Simulation summary

Compound & Theory & Remark & Result \\
\hline
Al₃Os on a-ZrO₂ & r²SCAN & a learned potential made the glass & work function of the separated electrode 4.093 eV; rigid work of separation 2.393 J/m^2 \\
rhombohedral Y₂C(101̄4) on CdSb-type ZnAs(100) & r2SCAN+rVV10 & this method failed a lab check: work of separation & ideal work of separation 2.30 J/m^2 \\
ML TiS₃ on a Rh(111) electrode & r2SCAN+rVV10 with HSE06 band edges & the sheet didn't stay whole; this method failed a lab check: a barrier's change between two contacts, against spectra & n-SBH 0.202 eV; p-SBH 0.913 eV \\
cubic SrF₂(110) on pyrite-type RuSe₂(100) & r2SCAN+rVV10 & - & ideal work of separation 0.36 J/m^2; shortest nearest-neighbor distance across the interface 2.20 angstrom; interfacial dipole shift -1.21 eV \\
P4/nmm LaOF(001) on Fm-3m Al(100) & r2SCAN+rVV10 & this method missed its lab check & bulk static dielectric constant of the film material along the film normal 10.7; optical permittivity ε_opt of the film material (bulk crystal, along the film normal) 3.15 \\
interface between LaS and AlN(0001) & r²SCAN & - & areal energy density of the interface 1.71 J/m^2 \\
Ta2Si on β-Ga2O3(100) & r²SCAN & - & areal energy density of the interface -0.42 J/m^2 \\
cubic GaAs(110) on top of tetragonal AlInAs₂(100) [zincblende (110)] & r2SCAN+rVV10 & not checked against measurements & ΔEv (film relative to the substrate) 0.14 eV; ΔEc (film relative to the substrate) -0.07 eV \\